DFT results

| formula | symmetry | case | functional | remark | work function φ [eV] |
|---|---|---|---|---|---|
| Zr3TiTe8 | No. 166 | nanosheet, 3 layers | r²SCAN+D3(BJ) | - | 5.03 |
| (100)-oriented La2Pd2Cu surface | No. 71 | 9.1 Å film | HISS+SOC | - | 2.95 |
| (10-10)-oriented Y3ZnAl2 surface | No. 164 | 4.4 Å film | rMGGAC | - | 3.17 |
| HfNi7As2 | I4/mmm | (100) surface, 3.7 Å film | r2SCAN | - | 4.39 |
| (110)-oriented FePtCu surface | No. 44 | 8.6 Å film | HSE06 | doubtful | 4.79 |
| (001)-oriented Mg2Ni4C surface | No. 141 | 11.2 Å film | PBEsol | - | 4.06 |
| In7GaSe5S3 | - | substitutional Ge on the In site (GeIn) (site 1 of 7) in a sheet, 1 in 14 | PBEsol | doubtful | 4.43 |
| TiV3 | Cmcm | (010) surface, 8.6 Å film | HSE06 | - | 4.80 |
| HfAl | - | (110) film, about 12 Å thick | rev-vdW-DF2 | - | 3.45 |
| (010)-oriented Ba2Cu2BiS5 surface | No. 12 | 4.0 Å film | r2SCAN | - | 4.33 |
| (110)-oriented MgYAuCu surface | No. 216 | 4.7 Å film | HSE06 | doubtful | 3.11 |
| (100)-oriented Ir3Zn surface | No. 44 | 8.2 Å film | LDA | - | 4.81 |
| PtV2S6 | - | nanosheet | PBEsol | - | 5.44 |
| BaAsF | Cmcm | (001) surface, 8.7 Å film | optPBE-vdW | - | 3.15 |
| (100)-oriented Ba2Sr6Ca surface | No. 12 | 18.7 Å film | r2SCAN | - | 2.46 |
| ZrTiSnS6 | - | substitutional Sb on the S site (SbS) (site 1 of 2) in a sheet, 1 in 24 | TM | doubtful | 5.57 |
| Ca3IrAl3Si2 | P-62m | (10-10) surface, 5.9 Å film | HISS+SOC | - | 3.32 |
| (100)-oriented CaZn2AlSi surface | No. 119 | 10.0 Å film | HSE06 | - | 3.79 |
| (110)-oriented Nb3Cr surface | No. 225 | 11.2 Å film | r2SCAN | - | 4.54 |
| (110)-oriented Heusler ZrCu2In surface | - | 4.5 Å film | r2SCAN | - | 4.12 |
| (11-20)-oriented BaSc2S3 surface | No. 164 | 3.8 Å film | HSE06 | - | 2.07 |
| (110)-oriented Ba5AgZn4 surface | No. 123 | 11.3 Å film | HSE06 | - | 2.44 |
| (10-11)-oriented Ca4Pd2Au surface | No. 166 | 12.7 Å film | PBEsol | - | 2.74 |
| (010)-oriented HfPt3Pd4 surface | No. 71 | 8.0 Å film | r²SCAN+SOC | - | 4.85 |